DFT results

Task: estimate the TASK result for near-interface Fe_In plus H in an a-HfO2/a-In2O3 stack (3.0 Å from interface 1 on the amorphous In2O3 side) (remark: one site in one model; the glass itself may hold the carrier; includes a wider rearrangement of the stack; involves a charge at which the stack's own anions bond to each other; not checked against measurements).
Answer: ε(+4/+3) − E_VBM, a-In2O3 0.67 eV, ε(+4/+2) − E_VBM, a-In2O3 0.71 eV and ε(+3/+1) − E_VBM, a-In2O3 0.75 eV